DFT results

formula	space group	theory	result
Rb2LiAlCl6	Fm-3m	PBEsol	polycrystalline Poisson's ratio ν (Hill average) 0.261; longitudinal acoustic velocity (polycrystalline average) 3.985 km s⁻¹; transverse elastic wave velocity in the polycrystal 2.265 km s⁻¹; θD from the mean sound velocity 262.0 K
Y3InN	Pm-3m	PBEsol	polycrystalline Poisson's ratio ν (Hill average) 0.202; longitudinal acoustic velocity (polycrystalline average) 5.554 km s⁻¹; transverse elastic wave velocity in the polycrystal 3.393 km s⁻¹; θD from the mean sound velocity 400.6 K
Co6CuRuAl4	I4mm	PBEsol	polycrystalline Poisson's ratio ν (Hill average) 0.310; longitudinal acoustic velocity (polycrystalline average) 6.308 km s⁻¹; transverse elastic wave velocity in the polycrystal 3.311 km s⁻¹; θD from the mean sound velocity 487.1 K
Y6AlSnC2	Fm-3m	HSE06	polycrystalline Poisson's ratio ν (Hill average) 0.172; longitudinal acoustic velocity (polycrystalline average) 6.037 km s⁻¹; transverse elastic wave velocity in the polycrystal 3.798 km s⁻¹; θD from the mean sound velocity 436.6 K
CaIn2O4	Fd-3m	LDA	polycrystalline Poisson's ratio ν (Hill average) 0.372; longitudinal acoustic velocity (polycrystalline average) 5.834 km s⁻¹; transverse elastic wave velocity in the polycrystal 2.631 km s⁻¹; θD from the mean sound velocity 366.3 K
MgScZr2	Pmm2	PBEsol	polycrystalline Poisson's ratio ν (Hill average) 0.282; longitudinal acoustic velocity (polycrystalline average) 4.876 km s⁻¹; transverse elastic wave velocity in the polycrystal 2.688 km s⁻¹; θD from the mean sound velocity 316.3 K
TiTaSi2	Immm	PBEsol	polycrystalline Poisson's ratio ν (Hill average) 0.293; longitudinal acoustic velocity (polycrystalline average) 5.846 km s⁻¹; transverse elastic wave velocity in the polycrystal 3.164 km s⁻¹; θD from the mean sound velocity 428.1 K
AuInSSe	I2_12_12_1	r2SCAN	polycrystalline Poisson's ratio ν (Hill average) 0.360; longitudinal acoustic velocity (polycrystalline average) 2.938 km s⁻¹; transverse elastic wave velocity in the polycrystal 1.373 km s⁻¹; θD from the mean sound velocity 155.3 K
ZrPt4Sn	F-43m	BEEF-vdW	polycrystalline Poisson's ratio ν (Hill average) 0.360; longitudinal acoustic velocity (polycrystalline average) 3.995 km s⁻¹; transverse elastic wave velocity in the polycrystal 1.869 km s⁻¹; θD from the mean sound velocity 238.0 K
BaTaO3	Pm-3m	PET-OMAD-S (machine-learned potential)	polycrystalline Poisson's ratio ν (Hill average) 0.288; longitudinal acoustic velocity (polycrystalline average) 5.957 km s⁻¹; transverse elastic wave velocity in the polycrystal 3.251 km s⁻¹; θD from the mean sound velocity 453.0 K
TiZrZn2	Fm-3m	HSE06	polycrystalline Poisson's ratio ν (Hill average) 0.293; longitudinal acoustic velocity (polycrystalline average) 5.334 km s⁻¹; transverse elastic wave velocity in the polycrystal 2.885 km s⁻¹; θD from the mean sound velocity 373.1 K
Sc3GaN	Pm-3m	LDA	polycrystalline Poisson's ratio ν (Hill average) 0.196; longitudinal acoustic velocity (polycrystalline average) 7.522 km s⁻¹; transverse elastic wave velocity in the polycrystal 4.628 km s⁻¹; θD from the mean sound velocity 606.0 K
LiHfRhSi	F-43m	PBEsol	polycrystalline Poisson's ratio ν (Hill average) 0.288; longitudinal acoustic velocity (polycrystalline average) 5.403 km s⁻¹; transverse elastic wave velocity in the polycrystal 2.949 km s⁻¹; θD from the mean sound velocity 405.3 K
Zr6PtIn	Pm-3	PBEsol	polycrystalline Poisson's ratio ν (Hill average) 0.332; longitudinal acoustic velocity (polycrystalline average) 4.604 km s⁻¹; transverse elastic wave velocity in the polycrystal 2.309 km s⁻¹; θD from the mean sound velocity 281.9 K
Ra2ZnTeO6	Fm-3m	PBEsol	polycrystalline Poisson's ratio ν (Hill average) 0.340
LiYPdSn	F-43m	BEEF-vdW	polycrystalline Poisson's ratio ν (Hill average) 0.290; longitudinal acoustic velocity (polycrystalline average) 4.341 km s⁻¹; transverse elastic wave velocity in the polycrystal 2.361 km s⁻¹; θD from the mean sound velocity 291.7 K